ordered In0.2Ga0.8Sb [R3m], (11-20) facet, thickness t = 4.5 Å by PBE -> mean nearest-neighbor separation 2.665 Å, extent of the slab's atomic coordinates along the surface normal 3.158 Å, shortest interatomic distance d_min 2.642 Å
MnNiSeTe [P3m1], (11-20) surface, 5.8 Å film by PBE (remark: doubtful) -> DOS near E_F (about ±0.2 eV) 0.552 states/eV per atom, spin polarization around the Fermi energy 26.43 %
L11 NiCu [R-3m], (10-10) surface, 5.0 Å film by PW91 -> DOS near E_F (about ±0.2 eV) 1.045 states/eV per atom, spin polarization around the Fermi energy -55.56 %, max. atomic spin moment m_s 0.648 μ_B
tetragonal Pt2Si, Bi-on-Si substitution (Bi_Si), 1-in-8 replacement by revTPSS (remark: doubtful: it includes the strain energy of another functional's geometry) -> substitutional energy 3.6 eV
CSi3 [P3m1] by r2SCAN -> DOS near E_F (about ±0.4 eV) 0.161 states/eV per atom
L12 AlFe3, (111) facet, thickness t = 6.2 Å by PBEsol (remark: doubtful) -> spin polarization around the Fermi energy -25.64 %
CaCl2-type GeO2, (100) biaxial strain, ε_∥ = -1% by PBEsol -> calculated largest energy gap near the Fermi level 1.668 eV, calculated occupied-unoccupied gap 1.668 eV [expt.: unstrained GeO2 (rutile, P42/mnm): band gap 4.68 eV]
ordered In0.5Ga0.5Se, Zn-on-In substitution (Zn_In) in a sheet, 1-in-8 replacement by MACE-MPA-0 (machine-learned potential) -> substitutional energy 0.1 eV
PbSi11 [P3m1], B-on-Si substitution (B_Si) (site 5 of 11), 1-in-44 replacement by r2SCAN -> substitutional energy 0.5 eV
In2Ni [I4/mcm], (100) facet, thickness t = 9.5 Å by PBEsol -> mean nearest-neighbor separation 2.605 Å, extent of the slab's atomic coordinates along the surface normal 8.496 Å, shortest interatomic distance d_min 2.601 Å
H2I3ORbZn [Cc] by MACE-MPA-0 (machine-learned potential) -> heat of formation -1.2 eV per atom
C [Fd-3m], (110) surface, 6.3 Å film, hydrogen-capped by PBE -> ionization potential 3.3 eV
CHfNZr [R3m], neutral native Hf interstitial (Hf_i), supercell of 28 atoms by PBE -> DOS near E_F (about ±0.4 eV) 0.276 states/eV per atom
S3SeTeZn5 [Imm2], (100) facet, thickness t = 8.0 Å by PBE -> CBM depth below vacuum 3.8 eV
luzonite-type In0.75Ga0.25As [P-43m], neutral Ga-on-As antisite (Ga_As), supercell of 32 atoms by LDA (remark: doubtful: the moment doesn't fit the electron count, so bands are partly filled on this k-mesh) -> net spin magnetic moment per cell 0.844 μ_B, max. atomic spin moment m_s 0.081 μ_B
wurtzite AlAs [P63mc], (10-10) surface, 17.4 Å film by HSE06@PBE -> calculated bandgap 2.2 eV [expt.: bulk AlAs (cubic, F-43m): band gap 2.16 eV (indirect)]
zinc-blende TeZn, (110) facet, thickness t = 6.5 Å by PBE -> surface energy σ 0.3 J/m2 [expt.: surface energy 0.56 J/m² ((110) face, fracture energy, fracture experiments)]
chalcopyrite AlCuS2 by PW91+U -> calculated lowest direct bandgap 2.456 eV [expt.: band gap 3.45 eV]
GeSi3O8 [Cmmm], neutral Si vacancy (site 1 of 2), 24-atom cell by PBE (remark: doubtful: the moment doesn't fit the electron count, so bands are partly filled on this k-mesh) -> net spin magnetic moment per cell 3.656 μ_B, max. atomic spin moment m_s 0.317 μ_B
CoCu4 [C2/m], (100) facet, thickness t = 7.3 Å by PBEsol -> mean nearest-neighbor separation 2.458 Å, extent of the slab's atomic coordinates along the surface normal 6.396 Å, shortest interatomic distance d_min 2.446 Å
AuCuSb2, (10-10) film, about 11 Å thick by PBE -> lattice constant a 4.356 Å, unit cell dimension b 5.354 Å, mean nearest-neighbor separation 2.679 Å, thickness between the outermost atoms 9.865 Å
Cd3MgO8Zn4 [Cm], neutral Zn-site vacancy (V_Zn) (site 1 of 3), supercell of 32 atoms by r2SCAN+rVV10 -> net spin magnetic moment per cell 1.927 μ_B, max. atomic spin moment m_s 0.371 μ_B
BeP2Si, (11-20)-oriented film, about 11 Å thick, orientation given in the ordered crystal's axes, with antimony in place of the outermost phosphorus by PBEsol+D3 -> ionization potential 4.9 eV
CaCdH4O4, neutral H-site vacancy (V_H) (site 2 of 2) in a sheet, supercell of 20 atoms by RPBE (remark: doubtful) -> CBM depth below vacuum 3.9 eV
MgZnCdO3 [Cm] by PBE (remark: doubtful: it includes the strain energy of another functional's geometry) -> heat of formation -1.6 eV per atom
Cl6CsRbSr2 [Amm2] by PBE -> heat of formation -2.3 eV per atom
CuGaW2O8 [P2], F substituting for O (site 4 of 4), 1 in 16 by PBEsol -> lattice constant a 4.599 Å, unit cell dimension b 5.618 Å, c 4.984 Å, average bond length at the dopant site (3 nearest neighbors) 2.130 Å, ΔV/V (per-atom volumes) 0.951 %
GeSeSn2Te2 [P3m1], (11-20) facet, thickness t = 8.5 Å by PBEsol -> CBM depth below vacuum 4.1 eV
NbNiSi [F-43m], (110) facet, thickness t = 7.9 Å by LDA -> mean nearest-neighbor separation 2.348 Å, extent of the slab's atomic coordinates along the surface normal 6.116 Å, shortest interatomic distance d_min 2.282 Å
Cd2HfO6Sn [Cm] by SevenNet-0 (machine-learned potential) -> atomic volume 14 Å³/atom
ordered W0.8Mo0.2S2 [Cm], neutral Mo-on-S antisite (Mo_S) (site 2 of 10), supercell of 30 atoms by rVV10 -> avg. 1NN radial relaxation around the defect (+ outward, − inward) -0.001 Å, largest host-atom relaxation distance 0.119 Å
C3Nb2Ta [P-3m1], (10-10) facet, thickness t = 8.2 Å by PBEsol -> WF 4.1 eV